Computed values

Rh<sub>2</sub>Ir<sub>3</sub>Pt<sub>2</sub> (Cmmm) was studied in r2SCAN meta-GGA, where its d<sub>NN</sub>(Pt–Pt) equals 2.62 Å, its nearest-neighbour Rh–Ir distance equals 2.66 Å and its d<sub>NN</sub>(Ir–Ir) equals 2.67 Å.
Within r2SCAN+rVV10, Tl<sub>2</sub>PrScTe<sub>4</sub> (P2/m) is found to have a nearest-neighbour Sc–Te distance of 2.98 Å, a nearest-neighbour Pr–Te distance of 3.16 Å and a nearest-neighbour Tl–Te distance of 3.35 Å.
Within r2SCAN meta-GGA, Er<sub>3</sub>Os<sub>4</sub>Ge<sub>13</sub> (Pm-3n) is found to have a nearest-neighbour Os–Ge distance of 2.48 Å, a d<sub>NN</sub>(Ge–Ge) of 2.58 Å and a nearest-neighbour Er–Ge distance of 3.17 Å.
ScTi<sub>2</sub>NiIr<sub>2</sub>Al<sub>3</sub> (Amm2) was studied in r2SCAN meta-GGA, where its nearest-neighbour Ni–Al distance equals 2.39 Å, its nearest-neighbour Ir–Al distance equals 2.59 Å, its nearest-neighbour Ti–Ir distance equals 2.63 Å and its nearest-neighbour Sc–Ir distance equals 2.76 Å.
Y<sub>3</sub>RhPt<sub>2</sub>GaSn<sub>2</sub> (Amm2) was studied in r2SCAN meta-GGA, where its nearest-neighbour Rh–Ga distance equals 2.65 Å, its nearest-neighbour Rh–Sn distance equals 2.73 Å, its nearest-neighbour Pt–Ga distance equals 2.82 Å and its nearest-neighbour Y–Pt distance equals 2.92 Å.
YTaIr<sub>2</sub>Al (I-4m2) was studied in r2SCAN meta-GGA, where its nearest-neighbour Ir–Al distance equals 2.57 Å, its nearest-neighbour Ta–Ir distance equals 2.57 Å and its nearest-neighbour Y–Ir distance equals 3.18 Å.
Zr<sub>4</sub>MoAu<sub>3</sub> (P4/mmm) was studied in r2SCAN meta-GGA, where its nearest-neighbour Zr–Mo distance equals 2.86 Å and its nearest-neighbour Zr–Au distance equals 2.95 Å.
CaPtIn4 (Cmcm) was studied in r2SCAN meta-GGA, where its nearest-neighbour Pt–In distance equals 2.71 Å, its d<sub>NN</sub>(In–In) equals 3.06 Å and its nearest-neighbour Ca–In distance equals 3.23 Å.
Within r2SCAN+rVV10, C<sub>5</sub>H<sub>5</sub>ClCuN<sub>3</sub>O<sub>2</sub> (P2<sub>1</sub>/c) is found to have a nearest-neighbour Cu–Cl distance of 2.28 Å.
BaCaPdAu (R3m) was studied in r2SCAN meta-GGA, where its nearest-neighbour Ca–Pd distance equals 2.92 Å, its nearest-neighbour Ca–Au distance equals 2.96 Å and its nearest-neighbour Ba–Pd distance equals 3.39 Å.
Within r2SCAN meta-GGA, BaCuGaF6 (C2) is found to have a nearest-neighbour Ga–F distance of 1.87 Å, a nearest-neighbour Cu–F distance of 1.92 Å and a nearest-neighbour Ba–F distance of 2.60 Å.
Y<sub>3</sub>Sc<sub>7</sub>Pt<sub>4</sub> (C2/m) was studied in r2SCAN meta-GGA, where its nearest-neighbour Sc–Pt distance equals 2.71 Å and its nearest-neighbour Y–Pt distance equals 3.06 Å.
Within r2SCAN+rVV10, RaCaMgBi<sub>2</sub> (Cmc2<sub>1</sub>) is found to have a nearest-neighbour Mg–Bi distance of 2.90 Å, a nearest-neighbour Ca–Bi distance of 3.25 Å and a nearest-neighbour Ra–Bi distance of 3.66 Å.
Within r2SCAN+U+rVV10, aubertite (CuAl(SO<sub>4</sub>)<sub>2</sub>Cl·14H<sub>2</sub>O) is found to have a nearest-neighbour H–O distance of 0.97 Å, a nearest-neighbour S–O distance of 1.48 Å, a nearest-neighbour Al–O distance of 1.87 Å, a nearest-neighbour Cu–O distance of 1.94 Å and a nearest-neighbour H–Cl distance of 2.05 Å.
LaPt<sub>2</sub>AuSi (P4/nmm) was studied in r2SCAN meta-GGA, where its nearest-neighbour Pt–Si distance equals 2.33 Å, its nearest-neighbour Pt–Au distance equals 2.84 Å and its nearest-neighbour La–Pt distance equals 3.08 Å.
Within r2SCAN+rVV10, RbFeHfTe<sub>3</sub> (P-1) is found to have a d<sub>NN</sub>(Fe–Fe) of 2.48 Å, a nearest-neighbour Fe–Te distance of 2.63 Å, a nearest-neighbour Hf–Te distance of 2.84 Å and a nearest-neighbour Rb–Te distance of 3.56 Å.
Within r2SCAN meta-GGA, Y<sub>4</sub>PtSn<sub>8</sub> (Pmm2) is found to have a nearest-neighbour Pt–Sn distance of 2.57 Å, a d<sub>NN</sub>(Sn–Sn) of 2.89 Å, a nearest-neighbour Y–Sn distance of 3.14 Å and a nearest-neighbour Y–Pt distance of 3.33 Å.
Within r2SCAN meta-GGA, Na<sub>2</sub>AgTiF<sub>8</sub> (Cmmm) is found to have a nearest-neighbour Ti–F distance of 1.86 Å, a nearest-neighbour Ag–F distance of 2.00 Å and a nearest-neighbour Na–F distance of 2.24 Å.
Mg<sub>14</sub>ZnSb (P-6m2) was studied in r2SCAN meta-GGA, where its nearest-neighbour Mg–Zn distance equals 3.08 Å, its d<sub>NN</sub>(Mg–Mg) equals 3.09 Å and its nearest-neighbour Mg–Sb distance equals 3.14 Å.
Within r2SCAN+rVV10, C<sub>20</sub>H<sub>24</sub>N<sub>2</sub> (P-1) is found to have a nearest-neighbour C–H distance of 1.08 Å, a nearest-neighbour C–N distance of 1.28 Å and a d<sub>NN</sub>(C–C) of 1.39 Å.
TiPdCuSn (F-43m) was studied in r2SCAN meta-GGA, where its nearest-neighbour Pd–Sn distance equals 2.74 Å, its nearest-neighbour Ti–Cu distance equals 2.74 Å and its nearest-neighbour Ti–Pd distance equals 2.74 Å.
Within r2SCAN meta-GGA, Sc<sub>4</sub>OsHg<sub>3</sub> (P4/mmm) is found to have a nearest-neighbour Sc–Os distance of 2.79 Å and a nearest-neighbour Sc–Hg distance of 3.02 Å.
Within r2SCAN+rVV10, Fr<sub>2</sub>NaLuCl<sub>6</sub> (Fm-3m) is found to have a nearest-neighbour Lu–Cl distance of 2.57 Å, a nearest-neighbour Na–Cl distance of 2.73 Å and a nearest-neighbour Fr–Cl distance of 3.75 Å.
CaRhIn (Pnma) was studied in r2SCAN meta-GGA, where its nearest-neighbour Rh–In distance equals 2.72 Å and its nearest-neighbour Ca–Rh distance equals 3.09 Å.
La4Co3Ge8 (Pmm2) was studied in r2SCAN meta-GGA, where its nearest-neighbour Co–Ge distance equals 2.32 Å, its d<sub>NN</sub>(Ge–Ge) equals 2.58 Å and its nearest-neighbour La–Ge distance equals 3.16 Å.
Na<sub>4</sub>Ni<sub>3</sub>MnO<sub>8</sub> (C2/m) was studied in r2SCAN+U, where its nearest-neighbour Mn–O distance equals 1.91 Å, its nearest-neighbour Ni–O distance equals 1.92 Å and its nearest-neighbour Na–O distance equals 2.23 Å.
Within r2SCAN+U, Ag<sub>2</sub>VF<sub>6</sub> (P2<sub>1</sub>/c) is found to have a nearest-neighbour V–F distance of 1.80 Å and a nearest-neighbour Ag–F distance of 2.43 Å.
Within r2SCAN meta-GGA, Y<sub>4</sub>Mg<sub>3</sub>Ag<sub>10</sub> (Cmce) is found to have a d<sub>NN</sub>(Ag–Ag) of 2.77 Å, a nearest-neighbour Mg–Ag distance of 2.79 Å and a nearest-neighbour Y–Ag distance of 2.91 Å.
Pb<sub>2</sub>ZrTiO<sub>6</sub> (Pm) was studied in r2SCAN meta-GGA, where its nearest-neighbour Ti–O distance equals 1.74 Å, its nearest-neighbour Zr–O distance equals 1.95 Å and its nearest-neighbour Pb–O distance equals 2.41 Å.
Within r2SCAN meta-GGA, HfTaCr<sub>4</sub> (F-43m) is found to have a d<sub>NN</sub>(Cr–Cr) of 2.46 Å, a nearest-neighbour Hf–Cr distance of 2.89 Å and a nearest-neighbour Ta–Cr distance of 2.89 Å.
Ti<sub>3</sub>Nb<sub>2</sub>Ga<sub>2</sub> (R-3m) was studied in r2SCAN meta-GGA, where its nearest-neighbour Ti–Ga distance equals 2.66 Å, its nearest-neighbour Nb–Ga distance equals 2.74 Å and its nearest-neighbour Ti–Nb distance equals 2.77 Å.
K<sub>2</sub>NaInCl<sub>4</sub> (P2/m) was studied in r2SCAN+rVV10, where its nearest-neighbour Na–Cl distance equals 2.90 Å, its nearest-neighbour K–Cl distance equals 3.03 Å and its nearest-neighbour In–Cl distance equals 3.10 Å.